According to LAK on r2SCAN geometries, an In atom (bonded to 5 O; 3.85 Å from the defect) at interstitial H (charge +1; as a hydroxyl; nearest metals Ga at 2.5 Å, Ga at 2.6 Å, In at 2.9 Å, In at 3.3 Å and Zn at 3.5 Å) in amorphous In-Ga-Zn oxide (In:Ga:Zn = 1:3:2) (remark: such values missed their lab check, which had only other elements; a learned potential made the glass; the sign means little, as η is near 1) has a ¹¹⁵In quadrupole coupling C_Q (eQV_zz/h) of 225 MHz. At the ωB97M-V//ωB97X-D3(BJ) level, the gas-phase dissociative electron attachment e⁻ + Se(OEt) → Se⁻ + OEt (remark: not checked against measurements; a structure keeps a stray imaginary mode) shows a thermodynamic energy threshold E_thr at 0 K of 0.35 eV. According to DFT-r2SCAN, wurtzite Al0.67Sc0.33N with Y on 8.33% of the cation sites ((0001) film at -3% biaxial strain, one quasi-random Al28Sc16Y4N48 cell, single domain) (remark: the same calculation in r2SCAN+rVV10 missed its lab check) has a d33,f (clamped film, out-of-plane) of 6.42 pm/V. According to DFT-r2SCAN, an O atom (neighbours In at 2.17 Å (which has 6 O), In at 2.20 Å (6 O), In at 2.22 Å (5 O), In at 2.35 Å (6 O); 3.88 Å from the defect) at an O vacancy holding one H (charge +1; as H on metal; the missing O was bonded to 4 In; nearest metals In at 2.0 Å, In at 2.1 Å, In at 2.2 Å, In at 2.8 Å and In at 3.7 Å) in amorphous In-Ga-Zn oxide (In:Ga:Zn = 4:1:1) (remark: such values missed their lab check; a learned potential made the glass) has a ¹⁷O QCC (C_Q) of 1.93 MHz and a quadrupolar asymmetry parameter ηQ of 0.26. According to r2SCAN+rVV10, the reaction Mg* + 2 Cl* + 2 iPrOH(g) → Mg vacancy + Mg(OiPr)2(g) + 2 HCl(g) at a top Mg atom (originally bonded to 5 Cl) on MgCl2(10-14) (1.56 nm² cell) (remark: this method missed its lab check on which materials etch) has an overall reaction energy per atom removed of 5.13 eV. At the rev-vdW-DF2 level, adsorbed O atoms on the Si-terminated RhSi(011) facet, MnP prototype, axis order b < a < c (simulation cell of 1.58 nm² in the surface plane) (remark: not checked against measurements; the surface itself rearranges; at best metastable in rev-vdW-DF2; lies above a mixture of thinner and denser layers in rev-vdW-DF2; may be far too high, as forms that rebuild the surface were set aside) shows an E_f per adsorbate at 12.6 nm⁻² (average, referenced to O₂(g)) of -2.47 eV. According to DFT-PBEsol, Ag at the Σ19 (331)[1-10] symmetric tilt grain boundary in fcc Cu (solute concentration per unit boundary area: 0.9 nm⁻²) (remark: the same calculation in r2SCAN missed its lab check) has a segregation energy at the most favorable segregation site, referenced to the lowest-energy bulk Cu site (negative means segregation is favorable) of -0.31 eV. According to HSE06 on r2SCAN+rVV10 geometries, (Zn, V)-codoped AlN in the rocksalt structure (8.33% and 4.17% of cation sites, respectively) (zero stress, one Al₄₂Zn₄V₂N₄₈ special quasirandom structure (SQS)) (remark: this method missed its lab check) has a theoretical band gap (counting any defect levels) of 1.29 eV. According to ωB97M-V//ωB97X-D3(BJ), the BF(OH₂) + F channel of gas-phase BF₂(OH₂) dissociation (remark: not checked against measurements; a ligand is only loosely held, with no true bond) has a bond dissociation energy at 0 K of 4.90 eV. According to scalar-relativistic r2SCAN, the C + F system (two neutral atoms in free space) (lowest-lying electronic state obtained) has an energy of the HOMO with the atoms 0.6 Å apart of -2.36 eV, an energy of the HOMO with the atoms 0.7 Å apart of -1.69 eV, an energy of the HOMO with the atoms 0.8 Å apart of -1.64 eV, an energy of the HOMO with the atoms 0.9 Å apart of -2.12 eV, an energy of the HOMO with the atoms 1 Å apart of -2.96 eV and an energy of the HOMO with the atoms 1.1 Å apart of -3.82 eV. At the DFT-r2SCAN level, an O atom (bonded to 1 In and 3 Zn at 1.96 to 2.14 Å) in amorphous In-Ga-Zn oxide (In:Ga:Zn = 3:1:2) (defect-free, quenched sample 4) (remark: such values missed their lab check; a learned potential made the glass) shows a ¹⁷O QCC (C_Q) of 3.37 MHz and a quadrupolar asymmetry parameter ηQ of 0.81. At the ωB97M-V//ωB97X-D3(BJ) level, e + Ti(SH)₂ → SH + Ti(SH)+ + 2e (dissociative ionization, gas phase) (remark: not checked against measurements) shows a thermodynamic energy threshold E_thr at 0 K of 10.34 eV.